Simulation summary

SiBiTe3 [R-3], 2D sheet, 3 layers by DFT (r2SCAN) -> electron affinity 3.89 eV